DFT results

## orthorhombic BiTaO₄ (010)
DFT-r2SCAN results
remark: may be polar
surface energy γ: 1.56 J m⁻²

## monoclinic MgMo₂O₇ (space group #14), Mo-on-Mg antisite defect (Mo_{Mg})
r²SCAN, against HSE06's band edges results
position of the defect's donor level below E_CBM: 0.92 eV
acceptor transition level relative to the valence band maximum: 4.77 eV
deepest defect level measured from the nearest band edge: 2.40 eV

## NaGeSbO5 (space group C2/c)
DFT-r2SCAN results
bulk elastic modulus: 104 GPa

## orthorhombic AsS (space group #60), F interstitial defect (Fᵢ)
the study of a defect (r²SCAN+rVV10, against HSE06's band edges) results
defect formation enthalpy at mid-gap E_F under the growth conditions most favourable to the defect: 1.32 eV
interstitial E_f at E_F = E_g/2 (elemental chemical potential): -1.74 eV

## La3Pt2 (space group R-3), (10-11) surface
DFT-r2SCAN results
surface energy γ: 0.82 J m⁻²

## Fe5Ga3 (space group Fmm2)
DFT-r2SCAN results
equilibrium crystal shape (ECS) elongation: 1.05
flatness of the crystal's equilibrium form: 1.02
Wulff area fraction of the main facet family: 34 %
Wulff-averaged surface energy: 1.492 J m⁻²
E_f of a 5 nm nanoparticle: 0.092 eV atom⁻¹
Wadell sphericity of the Wulff polyhedron: 0.92

## tetragonal PbMg₇Mo₁₆O₃₂ (space group #121)
r²SCAN+U results
bulk elastic modulus: 153 GPa

## monoclinic CuCd₂AlSeS₃ (space group #8)
DFT-r2SCAN results
calculated density: 4.54 g/cm3
ΔE vs. competing phases: 45 meV/atom
cohesion energy: 3.46 eV atom⁻¹

## orthorhombic SrAu₂Al₅ (space group #71)
DFT-r2SCAN results
magnetization M: 0.00 Bohr magnetons per atom

## hexagonal Pt₄Sn₅ (space group #194)
r²SCAN+rVV10 results
bulk elastic modulus: 136 GPa

## Mn5Zn2Si (space group I4/mmm)
DFT-r2SCAN results
ΔH_f: -0.13 eV atom⁻¹

## zeta-Ta4C3 (space group R-3m), (0001) surface, sites: 2
the study of adsorption in the RPA (on RPBE's orbitals and structures) results
E_top − E_other for CO (RPA, most favorable other site): 0.17 eV